Calculations on CeOsSi (P4/nmm, #129) with r²SCAN yield a C11 of 204 GPa, a C12 of 66.9 GPa, a C13 of 40.7 GPa, a C33 of 104 GPa, a C44 of 22.4 GPa and a C66 of 112 GPa.
Calculations on RbSbBrF₃ (P1̄, #2) with r²SCAN yield a G of 8.8 GPa, a Young modulus of 22.7 GPa, a Poisson's ratio ν of 0.28, a D_calc of 4.23 g/cc, a bulk modulus of 16.9 GPa and a universal anisotropy index (5G_V/GR + KV/KR − 6) of 0.51. As measured, RbSbBrF3 (P-1) has a density of 4.23 g/cm³ (triclinic, single crystal, measured density).
Calculations on MnPd₅Al₂ (I4/mmm, #139) with r²SCAN yield a (ρλ)_max (worst transport axis) of 16.8 ×10⁻¹⁶ Ω m².
With r²SCAN+rVV10, we obtain for RbNaCd₂Cl₆ (C2/c, #15) a modulus of the sodium nuclear quadrupole coupling e²Qq/h of 1.91 MHz, a highest nuclear quadrupole resonance frequency of sodium of 0.959 MHz, a principal component of the electric field gradient at the cadmium site of -6.59 ×10²¹ V/m² and a ηQ(Cd) of 0.86.
Calculations on V2FeSi (Ama2) with r²SCAN yield a bulk modulus K of 177 GPa.
Calculations on cubic Laves phase LaIr₂ with r²SCAN yield an imaginary part of the interband dielectric function at 0.5 eV of 86, an imaginary part of the interband dielectric function at 0.75 eV of 67, an imaginary part of the interband dielectric function at 1 eV of 55, an imaginary part of the interband dielectric function at 1.25 eV of 60, an imaginary part of the interband dielectric function at 1.5 eV of 56 and an imaginary part of the interband dielectric function at 2 eV of 25.
With r²SCAN+rVV10, we obtain for Ba₂ZnSb (Amm2, #38) an average QTAIM atomic volume of Ba of 32.5 Å3, an average QTAIM atomic volume of Zn of 35.0 Å3 and an average QTAIM atomic volume of Sb of 47.4 Å3.
Calculations on SrPdPtIn₅ (Imm2, #44) with r²SCAN yield a principal component of the electric field gradient at the strontium site of 6.11 ×10²¹ V/m², a ηQ(Sr) of 0.22, a modulus of the strontium nuclear quadrupole coupling e²Qq/h of 45.1 MHz, a highest nuclear quadrupole resonance frequency of strontium of 7.48 MHz, a principal component of the electric field gradient at the palladium site of 1.63 ×10²¹ V/m² and a ηQ(Pd) of 0.49.
With r²SCAN, we obtain for cubic Laves phase LuAl₂ a bulk modulus K of 91 GPa.
With r²SCAN+rVV10, we obtain for NaScTe₂ (R3̄m, #166) an energy above the convex hull of 0.0 meV per atom, an atomisation energy per atom of 4.00 eV per atom, a D_calc of 4.72 g/cc and a SOC-corrected formation energy of -1.401 eV per atom.
With r²SCAN+rVV10, we obtain for Cs3TiTe3 (C2/m) an average QTAIM atomic volume of Cs of 41.6 Å3, an average QTAIM atomic volume of Ti of 13.8 Å3 and an average QTAIM atomic volume of Te of 57.4 Å3.
With r²SCAN+rVV10, we obtain for K₆Si₂OS₆ (P2₁/c, #14) a theoretical direct gap Eg^dir of 3.84 eV.
With HSE, we obtain for Cu₂FeOCl₂ (Cmc2₁, #36) a theoretical direct gap Eg^dir of 2.51 eV.
Calculations on Y₃Mg₂Zr₂ (Cmmm, #65) with r²SCAN yield a first-neighbor distance r(Zr–Zr) of 2.77 Å, a nearest-neighbour bond length d(Y–Zr) of 3.29 Å, a first-neighbor distance r(Mg–Mg) of 3.35 Å and a first-neighbor distance r(Y–Y) of 3.35 Å.
With r²SCAN, we obtain for CuZnAl₄ (I4₁/amd, #141) a principal component of the electric field gradient at the copper site of 0.01 ×10²¹ V/m², a principal component of the electric field gradient at the zinc site of 0.18 ×10²¹ V/m², a ηQ(Zn) of 0.00, a modulus of the zinc nuclear quadrupole coupling e²Qq/h of 0.541 MHz, a highest nuclear quadrupole resonance frequency of zinc of 0.162 MHz and a principal component of the electric field gradient at the aluminum site of -0.69 ×10²¹ V/m².
With r²SCAN, we obtain for CaScMg6 (P-6m2) a C_abs/V of a small sphere in water (400–700 nm) of 20 μm²/μm³ and a C_abs/V of a small sphere in water (700–1350 nm) of 4.3 μm²/μm³.